Computed values

TaNbAs2O10 (Amm2) by HISS → lowest zone-center optical phonon frequency (negative if imaginary) 71.38 cm^-1
AgTiZr (I4mm, tetragonal), +1% uniaxial strain along [100] by r²SCAN → lowest zone-center optical phonon frequency (negative if imaginary) 122.3 cm^-1
CaO6Zn5 (P31m, trigonal) by PET-MAD-S 1.6+D3(BJ) (machine-learned potential) → lowest zone-center optical phonon frequency (negative if imaginary) 96.38 cm^-1, κl,avg (300 K) 12.85 W/mK, lattice contribution to the thermal conductivity normal to the c axis at 300 K 11.85 W/mK, κL,c(300 K) 14.84 W/mK, average lattice thermal conductivity of the isotopically pure crystal at 300 K 13.44 W/mK
Hf2PdTe3Se3 (R3) by rVV10 → lowest zone-center optical phonon frequency (negative if imaginary) 45.14 cm^-1
MgCdH2O2F2 (Pm) by r²SCAN → lowest zone-center optical phonon frequency (negative if imaginary) 109.9 cm^-1, relative permittivity εr (electronic contribution, averaged over directions) 2.582, long-wavelength index of refraction (isotropic average) 1.607
CSn2 (I-4m2, tetragonal) by HISS → lowest zone-center optical phonon frequency (negative if imaginary) -67.40 cm^-1
AsNaOSr2 (P4/mmm, tetragonal) by SevenNet-l3i5+D3(BJ) (machine-learned potential) → lowest zone-center optical phonon frequency (negative if imaginary) 57.31 cm^-1
ordered Ga0.2Sc0.8N (Imm2, orthorhombic) by GGA-PBEsol → lowest zone-center optical phonon frequency (negative if imaginary) 104.8 cm^-1, relative permittivity εr (electronic contribution, averaged over directions) 6.689, long-wavelength index of refraction (isotropic average) 2.586
CaPtPb2O6 (Cmmm) by HSE → lowest zone-center optical phonon frequency (negative if imaginary) 76.58 cm^-1
Br4Rb2Se (I4/mmm, tetragonal), +2% biaxial strain in the (110) plane by SG4 → lowest zone-center optical phonon frequency (negative if imaginary) 27.64 cm^-1, relative permittivity εr (electronic contribution, averaged over directions) 3.184, long-wavelength index of refraction (isotropic average) 1.784
Ga2NSb (Pmc2_1, orthorhombic), +1.2% uniaxial strain along [100] by GGA-PBEsol → lowest zone-center optical phonon frequency (negative if imaginary) 36.15 cm^-1
AgB2LiS4 (I-4, tetragonal) by HSE → lowest zone-center optical phonon frequency (negative if imaginary) 88.20 cm^-1